Relaxed structures from a DFT study of Si on Hf's site near the interface of amorphous HfO2 on amorphous In3GaZn2O8

They can include metastable forms and reference structures, such as a clean host or a free molecule. Learned potentials proposed many of the starting structures, and made any amorphous part.

A periodic cell (Ga20Hf79In60O320SiZn40, charge +1, net moment 1 μB), relaxed in HSE06:
520
Lattice="11 11 0 -11 11 0 0 0 26.6804" pbc="T T T"
O 4.346 5.79 0.313
In 1.726 9.245 0.265
O 4.364 16.795 0.34
In 1.717 20.252 0.266
O -5.941 11.03 0.515
O 5.052 11.035 0.536
Ga 0.834 4.079 0.747
O -7.524 8.3 0.722
O 3.488 8.295 0.716
Ga 0.825 15.084 0.763
O -0.488 5.397 0.919
In -1.369 12.827 0.949
O -0.493 16.407 0.926
In -1.357 1.827 0.961
O 0.417 7.785 1.115
Zn -5.922 12.887 1.091
Zn 5.076 12.889 1.121
O 0.402 18.797 1.119
O -3.962 5.315 1.435
Zn -4.093 7.404 1.43
Zn 6.901 7.391 1.41
O -3.961 16.307 1.417
O -3.565 9.679 1.473
O 7.421 9.686 1.474
O -2.138 7.358 1.576
O -2.149 18.365 1.567
In -1.384 9.397 1.786
In -1.391 20.411 1.796
O 0.609 2.594 1.916
In -6.15 9.526 1.948
O 0.707 10.211 1.901
In -9.087 11.949 1.909
In 1.909 11.939 1.941
O 0.612 13.591 1.923
O 0.698 21.227 1.897
O 1.949 5.071 1.956
In 4.87 9.526 1.965
O 1.94 16.079 1.967
In 3.665 6.535 2.095
In 3.659 17.541 2.107
Zn -3.784 11.412 2.311
Zn 7.221 11.424 2.319
In -2.098 5.265 2.353
Ga 0.736 6.459 2.397
O -7.43 13.156 2.426
O 3.566 13.151 2.447
Zn -5.062 15.134 2.428
Zn 5.939 15.137 2.437
In -2.1 16.275 2.354
Ga 0.73 17.472 2.403
O -1.759 11.412 2.472
O 9.235 11.418 2.498
O -4.55 13.286 2.503
O 6.443 13.289 2.545
O -1.826 3.207 2.784
O -5.624 7.637 2.764
O 5.386 7.629 2.755
O -1.821 14.212 2.761
O -7.892 10.42 2.917
O 3.123 10.406 2.928
Zn 3.026 3.827 3.249
O 2.121 7.357 3.269
Zn 3.023 14.829 3.256
O 2.115 18.373 3.267
O 4.61 5.044 3.432
O 4.606 16.043 3.441
O -5.245 10.706 3.549
O 5.779 10.706 3.574
O -0.499 5.966 3.652
In 1.533 9.251 3.688
O -0.514 16.995 3.658
In 1.525 20.265 3.694
Zn -6.798 11.854 3.842
O -0.744 9.086 3.882
Zn 4.218 11.847 3.852
O -0.75 20.111 3.89
In 0.007 3.356 4.004
Zn -3.226 13.446 3.954
Zn 7.767 13.447 4.002
In 0.014 14.312 3.991
O -3.112 16.626 4.237
O 0.644 1.289 4.338
O -3.101 5.614 4.252
O 0.659 12.243 4.309
In -1.077 11.101 4.506
In 9.935 11.12 4.548
O 1.863 3.982 4.75
In -5.245 6.572 4.657
In 5.763 6.585 4.652
In -1.78 7.377 4.652
O 1.846 14.979 4.744
In -1.771 18.399 4.664
O -3.733 8.089 4.854
O 7.275 8.097 4.887
O -3.008 11.672 4.913
O 8.011 11.686 4.981
In -4.4 9.918 5.306
In 6.65 9.944 5.345
O -7.527 12.278 5.523
O 3.453 12.27 5.522
O -1.183 3.706 5.644
O -1.215 14.635 5.614
O 3.824 6.906 5.667
O -9.171 9.283 5.748
O -3.953 14.089 5.668
O 7.081 14.091 5.731
O 3.811 17.878 5.692
O 1.844 9.32 5.75
Ga -2.923 15.644 5.837
Ga -2.906 4.657 5.877
In 2.608 5.254 6.2
In 1.52 11.992 6.244
In 2.596 16.222 6.216
O 4.761 9.678 6.348
In -9.466 12.089 6.256
O -4.691 16.508 6.343
O -4.683 5.527 6.354
O -6.274 9.661 6.351
O -1.119 7.848 6.55
Ga -7.684 8.435 6.526
Ga 3.347 8.462 6.518
O -0.379 10.955 6.512
O 10.666 10.982 6.561
O -1.103 18.892 6.558
Ga -6.747 11.362 6.932
Ga 4.27 11.375 6.913
In -3.394 12.407 6.906
Zn -5.508 14.571 6.865
Zn 5.514 14.589 6.901
Zn 0.29 9.093 6.957
In 7.638 12.418 7.012
Zn 0.323 20.124 7.014
O -3.567 10.346 7.172
O 7.496 10.339 7.228
O 5.567 12.542 7.407
O -5.442 12.551 7.399
O -2.19 16.252 7.443
O 3.829 4.252 7.491
O -2.204 5.248 7.512
O 1.03 5.489 7.469
O 3.828 15.24 7.508
O 1.008 16.432 7.482
In -0.427 14.89 7.617
In -0.396 3.943 7.655
O 0.879 2.217 7.928
O -8.273 11.238 7.928
O 2.772 11.203 7.946
O 0.843 13.153 7.902
Ga -1.844 17.979 7.919
Ga -1.87 6.993 7.954
O -1.937 13.254 8.048
O -1.853 2.292 8.062
Zn -4.719 6.078 8.165
O 2.812 8.067 8.241
Zn -4.673 17.021 8.158
O 2.733 19.073 8.253
In -0.729 11.507 8.536
In 10.365 11.562 8.583
O -3.485 7.535 8.732
O 0.457 9.701 8.845
O -4.691 15.053 8.808
O 6.305 15.11 8.81
O -3.451 18.487 8.763
O 0.454 20.694 8.933
Zn 1.478 6.67 8.971
Zn 1.464 17.634 8.983
In -3.985 9.644 9.052
In 7.122 9.576 9.093
O -0.584 7 9.289
Zn 2.196 12.811 9.266
O -0.591 17.949 9.275
Zn -5.58 12.3 9.414
Zn 5.445 12.292 9.429
Zn -8.879 12.886 9.392
In 4.275 4.419 9.542
In -8.361 9.765 9.535
O -5.969 10.372 9.546
In 2.55 9.692 9.56
In 4.283 15.444 9.563
In -2.947 3.464 9.689
O -1.98 9.995 9.702
O 5.248 10.336 9.659
O -3.713 12.202 9.73
O 7.317 12.393 9.652
In -3.007 14.28 9.715
O -0.974 15.157 9.745
O -0.911 4.229 9.79
O -5.788 6.428 9.834
O 5.233 6.394 9.822
O 9.022 9.992 9.891
O -7.022 13.409 9.91
O 3.977 13.411 9.869
Ga -0.525 8.769 10.249
O 2.648 5.611 10.264
O 2.617 16.601 10.285
Ga -0.479 19.702 10.33
O -0.545 1.149 10.537
O -0.578 12.083 10.495
O 1.358 8.027 10.717
O 2.302 11.403 10.714
Ga -1.266 16.812 10.687
Ga -1.184 5.885 10.782
O -8.753 11.396 10.773
O 1.217 18.913 10.888
In -4.023 7.058 10.954
In -4.057 17.925 10.971
O -2.991 5.282 11.129
O -3.029 16.16 11.124
O 1.674 2.938 11.19
In 3.743 7.136 11.171
O -4.296 9.101 11.164
In -2.496 11.492 11.246
In 8.491 11.732 11.187
In 3.712 18.143 11.203
O -1.835 7.641 11.32
O 1.67 13.937 11.284
O -1.822 18.519 11.349
O 6.784 8.962 11.374
O -7.409 9.127 11.426
O 3.65 9.123 11.485
Ga -5.828 10.089 11.535
In -0.379 13.906 11.456
In -0.348 2.996 11.588
Ga 5.25 10.076 11.594
O -2.44 2.781 11.724
O -2.474 13.633 11.742
Zn -10.306 11.225 11.907
Zn 0.777 11.322 11.868
In -7.47 12.851 11.944
In 3.541 12.861 11.904
In 2.047 4.737 12.14
O -0.219 9.647 12.075
O -6.943 15.015 12.143
O 4.075 15.018 12.101
O -0.238 16.077 12.114
O -0.111 5.224 12.173
O -5.577 11.849 12.232
O 5.393 11.871 12.221
In 2.083 15.735 12.189
O -0.328 20.538 12.292
O -5.555 6.729 12.526
O 5.411 6.706 12.568
In 8.645 8.983 12.734
In 1.275 8.276 12.795
Zn -2.937 4.232 12.892
Zn -2.993 15.095 12.87
O 7.951 10.933 12.97
In 1.059 19.034 12.976
In -1.908 8.743 13.085
O -2.857 10.709 13.103
O -0.186 12.501 13.124
O -0.189 1.463 13.154
O 2.601 6.577 13.156
Ga 5.028 16.07 13.234
O 2.688 17.542 13.151
Ga 4.975 5.054 13.302
O 2.565 11.94 13.53
O -5.851 9.797 13.631
O -8.389 11.935 13.586
O 5.242 9.844 13.681
O 6.425 15.064 13.8
Si -0.242 16.153 13.799
O 1.213 3.884 13.948
O -0.331 7.458 13.867
O -4.564 15.127 13.862
Zn -5.187 7.998 14.02
Zn 5.891 7.995 14.035
O 0.971 15.057 14.016
O -3.308 7.758 14.141
O 7.79 7.805 14.126
O -0.043 17.697 14.143
Hf -4.709 11.39 14.236
Hf 6.313 11.484 14.231
Zn -7.703 10.225 14.324
Zn 3.388 10.333 14.32
O -1.672 15.585 14.348
O -1.806 4.582 14.42
Hf -0.034 5.54 14.371
O 2.224 8.758 14.617
Zn -1.34 11.684 14.562
Hf 1.172 1.962 14.697
Zn 9.759 11.708 14.715
Hf 1.117 12.869 14.73
O 2.092 19.64 14.724
O 4.316 5.313 15.02
O 4.348 16.264 14.952
O -5.748 12.948 15.127
O 5.156 12.972 15.097
Hf 3.119 7.004 15.344
O 0.459 10.945 15.351
O -10.524 10.954 15.401
O 8.039 11.427 15.398
O -3.013 11.539 15.424
Hf 3.075 17.851 15.424
Zn -2.712 6.738 15.6
O -0.616 13.348 15.646
Zn -2.583 17.825 15.603
O -0.577 2.43 15.661
O -6.19 7.9 15.7
O 4.868 8.005 15.69
O 1.481 5.903 15.806
Hf 5.806 14.925 15.775
Hf -5.155 14.956 15.842
O -5.254 10.696 16.118
O -0.999 5.955 16.247
O 5.808 10.819 16.181
O -8.548 13.363 16.224
O 2.452 13.359 16.151
O -7.915 10.7 16.259
O 3.092 10.719 16.266
Hf -1.753 3.861 16.442
O -4.058 5.467 16.396
O 7.468 13.816 16.379
O -3.464 13.93 16.439
Hf -1.626 14.863 16.426
O 1.921 16.535 16.387
O -4.088 16.573 16.38
O -1.171 16.952 16.631
Hf -9.65 9.726 16.699
Hf 1.356 9.73 16.692
Hf -6.7 12.205 16.818
Hf 4.283 12.246 16.839
O -3.384 7.954 17.083
O 7.61 8.047 17.055
O 2.431 7.865 17.22
Hf -5.231 8.924 17.195
Hf 5.78 9.023 17.196
Hf -3.196 12.013 17.348
Hf 7.771 11.953 17.325
O -6.394 14.429 17.337
O 4.575 14.488 17.323
O 2.464 18.886 17.337
O -0.237 8.319 17.376
O -0.202 19.308 17.373
O 0.142 4.132 17.585
Hf 0.619 6.428 17.622
O 0.15 15.105 17.621
O 9.468 10.725 17.668
O -1.539 10.76 17.686
Hf 0.685 17.422 17.747
Hf 2.105 14.497 17.778
Hf 2.033 3.34 17.897
O -1.76 2.119 18.238
O -2.36 4.689 18.215
O -2.294 15.79 18.176
O -5.066 12.303 18.265
O 5.912 12.339 18.299
O -1.743 13.187 18.252
Hf -3.998 17.177 18.317
Hf -1.945 19.849 18.33
Hf -3.915 6.049 18.359
O 5.31 7.459 18.448
Hf -1.984 8.866 18.357
O -5.714 7.4 18.454
O -6.518 9.912 18.53
O 4.477 9.96 18.532
O -3.799 10.065 18.494
O 7.202 10.102 18.529
O -9.719 10.699 18.486
O 1.292 10.712 18.452
O 3.342 12.969 18.643
O 2.175 5.218 18.692
O -7.641 12.889 18.663
O 2.19 16.142 18.948
O 0.903 2.171 19.119
O 0.927 13.215 19.1
Hf -0.512 0.604 19.228
Hf -0.483 11.635 19.214
O -4.944 15.789 19.218
O 5.983 15.827 19.33
Hf -0.937 3.715 19.431
Hf -7.413 8.165 19.39
Hf -5.763 14.005 19.424
Hf 5.206 14.035 19.448
O -0.303 5.919 19.496
O -2.645 7.228 19.502
Hf 3.626 8.227 19.457
Hf -0.82 14.704 19.486
O -2.644 18.227 19.482
O -0.295 16.862 19.563
O 1.537 7.781 19.77
O 1.464 18.723 19.77
O -0.966 9.53 19.988
Hf -5.105 10.709 20.029
Hf 5.893 10.774 20.039
O -0.991 20.533 19.996
Hf -8.504 11.691 20.083
Hf 2.486 11.773 20.078
O -4.177 13.445 20.485
O 6.799 13.438 20.504
Hf 1.543 5.823 20.62
O 3.654 6.59 20.647
O -1.164 1.983 20.699
O -2.284 4.53 20.73
O -8.295 9.726 20.736
O -6.481 12.059 20.71
O 4.489 12.101 20.712
O -1.152 12.972 20.703
O -2.3 15.508 20.66
Hf 1.528 16.809 20.742
O 2.714 9.791 20.755
O 3.613 17.656 20.75
O -5.922 9.07 20.917
O 5.059 9.082 20.905
O 0.494 4.034 21.026
O -10.362 11.22 21.004
O 0.639 11.237 20.991
Hf -1.688 6.372 21.143
O -6.68 14.725 21.124
O 0.455 15.015 21.144
Hf -1.712 17.346 21.135
Hf 0.713 9.128 21.194
O 4.313 14.732 21.181
Hf 0.691 20.104 21.204
O -3.664 10.652 21.369
O 7.295 10.665 21.408
O -8.69 12.957 21.704
O 2.291 12.97 21.74
O 0.119 7.014 21.875
O 0.079 18.006 21.923
Hf -3.495 14.497 21.966
Hf 7.479 14.499 21.979
Hf 0.33 2.182 22.069
O -2.948 7.632 22.102
Hf 0.302 13.149 22.123
O -2.958 18.625 22.094
Hf 4.4 5.517 22.233
Hf 4.407 16.524 22.267
O -4.575 5.231 22.396
O -4.58 16.224 22.359
O 2.268 5.666 22.519
Hf -7.098 9.148 22.591
Hf 3.904 9.184 22.615
Hf -6.838 13.166 22.637
O 2.271 16.651 22.616
Hf -2.783 9.545 22.664
Hf 8.207 9.54 22.667
Hf 4.146 13.189 22.672
O 1.974 8.591 22.823
O -0.766 9.43 22.796
O 1.957 19.583 22.824
O -0.778 20.433 22.797
O -2.12 5.396 23.078
O -6.799 11.05 23.107
O 4.214 11.076 23.127
O -2.146 16.352 23.05
O -4.793 13.374 23.233
O -2.115 2.645 23.27
O -6.187 7.4 23.3
O 4.812 7.404 23.263
O 6.194 13.381 23.259
O -2.084 13.624 23.257
O 4.042 4.061 23.621
O 0.596 0.703 23.716
O 0.613 11.685 23.739
O 4.052 15.074 23.67
O 0.425 3.272 23.812
Hf -3.717 6.604 23.807
Hf 1.354 6.888 23.812
Hf -3.732 17.597 23.788
O 0.431 14.256 23.856
Hf 1.351 17.906 23.866
O -2.371 10.93 24.246
O -3.699 8.662 24.273
O 7.293 8.657 24.266
O 8.618 10.93 24.251
Hf -1.283 4.236 24.549
O -7.785 12.845 24.549
Hf -1.278 15.231 24.549
O 3.212 12.85 24.581
Hf -0.481 10.26 24.698
Hf -3.456 12.712 24.653
Hf 7.541 12.723 24.669
Hf -0.486 21.275 24.689
O -7.251 9.223 24.847
O 3.762 9.23 24.847
O -0.051 5.928 24.909
O -4.857 11.209 24.924
O 6.143 11.216 24.947
O -0.068 16.927 24.921
O -5.228 5.828 25.007
O 5.76 5.815 24.983
O 2.824 6.328 25.026
O 2.808 17.344 25.094
O 0.6 8.522 25.24
O 0.588 19.531 25.247
Hf 1.174 1.923 25.25
Hf -6.866 11.136 25.251
Hf 4.137 11.146 25.275
Hf 1.176 12.916 25.282
O -2.96 3.523 25.485
O -2.568 6.25 25.487
O -2.963 14.518 25.46
O -2.578 17.252 25.465
Hf 3.853 4.354 25.591
Hf -6.494 7.417 25.592
Hf 4.502 7.412 25.583
Hf 3.849 15.361 25.634
Hf -3.699 9.916 26.079
Hf 7.303 9.916 26.08
O -0.14 0.59 26.193
O -0.402 3.134 26.207
O -1.694 9.161 26.22
O -0.149 11.583 26.203
O -0.414 14.139 26.226
O -1.698 20.17 26.222
O 2.168 3.529 26.271
Zn -4.234 4.705 26.308
O 2.163 14.525 26.299
Zn -4.236 15.696 26.291
Hf -0.961 7.118 26.364
O -5.732 14.207 26.399
O 5.266 14.211 26.434
Hf -0.981 18.127 26.371
O -8.612 11.309 26.499
O 2.385 11.303 26.516
O -4.95 8.326 26.569
O 6.057 8.315 26.552
O -3.047 11.978 26.615
O 7.963 11.981 26.629
